DFT results

Crystal & Symmetry & System & Theory & Result \\
\hline
Si2 Ti2 V1 & P4/mbm, tetragonal & - & GGA-PBEsol & lattice parameter a 6.438 Å; unit-cell edge length c 3.433 Å; mass density 4.734 g/cm3; mean NN distance 2.448 Å; shortest interatomic distance 2.369 Å \\
LaYAuZn & F-43m & - & r2SCAN meta-GGA & lattice parameter a 7.359 Å \\
Y2Ni4AlSi3 & C222 & Bi substituting for Si (4-fold site), 1 in 9 & r2SCAN meta-GGA & lattice parameter a 5.635 Å; lattice parameter b 5.653 Å; unit-cell edge length c 9.711 Å; mean distance between the dopant and its 4 nearest neighbours 2.571 Å; volumetric strain based on volume per atom 3.234 % \\
Hf2 N6 Ti3 V1 & Pm, monoclinic & F at the N position (next to 2 Hf, 2 Ti and 2 V), 1 out of 12 & r2SCAN meta-GGA & lattice parameter a 4.366 Å; lattice parameter b 4.375 Å; unit-cell edge length c 6.929 Å; mean distance between the dopant and its 6 nearest neighbours 2.337 Å; volumetric strain based on volume per atom 1.593 % \\
Cs2SbOF5 & I4mm & Rb substituting for Cs, 1 in 8 & HSE06 hybrid DFT & lattice parameter a 6.375 Å; unit-cell edge length c 10.03 Å; mean distance between the dopant and its 12 nearest neighbours 3.308 Å; volumetric strain based on volume per atom -1.071 % \\
ilmenite-type ZnGeO$_3$ & R$\bar{3}$, rhombohedral & Cr at the Ge position, 1 out of 8 & r2SCAN meta-GGA & lattice parameter a 4.969 Å; unit-cell edge length c 13.83 Å; mean distance between the dopant and its 6 nearest neighbours 1.922 Å; volumetric strain based on volume per atom -0.070 % \\
Au1 H3 Ti3 & Pm$\bar{3}$n, cubic & Sb at the Au position, 1 out of 4 & r2SCAN meta-GGA & lattice parameter a 5.293 Å; mean distance between the dopant and its 24 nearest neighbours 2.961 Å; volumetric strain based on volume per atom 1.391 % \\
N2 Ta1 Y1 & R$\bar{3}$m, rhombohedral & S at the N position, 1 out of 14 & r2SCAN meta-GGA & lattice parameter a 3.278 Å; unit-cell edge length c 16.27 Å; mean distance between the dopant and its 6 nearest neighbours 2.534 Å; volumetric strain based on volume per atom 3.795 % \\
Se3 Te3 Ti1 Zr2 & P3m1, trigonal & As at the Se position (site 3 of 3), 1 out of 12 & r2SCAN+D3(BJ) & lattice parameter a 3.811 Å; unit-cell edge length c 19.03 Å; mean distance between the dopant and its 3 nearest neighbours 2.665 Å; volumetric strain based on volume per atom -1.448 % \\
Hf4 S3 Se4 Te1 & P3m1, trigonal & Zr at the Hf position (site 2 of 4), 1 out of 12 & r2SCAN+D3(BJ) & lattice parameter a 3.729 Å; unit-cell edge length c 24.68 Å; mean distance between the dopant and its 6 nearest neighbours 2.633 Å; volumetric strain based on volume per atom 0.110 % \\
CuAl2-type Ta$_2$Ni & - & Pt at the Ni position, 1 out of 8 & r2SCAN meta-GGA & lattice parameter a 6.228 Å; unit-cell edge length c 4.877 Å; mean distance between the dopant and its 10 nearest neighbours 2.657 Å; volumetric strain based on volume per atom 1.755 % \\
Al6 Pt1 Sr1 & P4/mmm, tetragonal & - & r2SCAN meta-GGA & lattice parameter a 4.330 Å; unit-cell edge length c 8.515 Å \\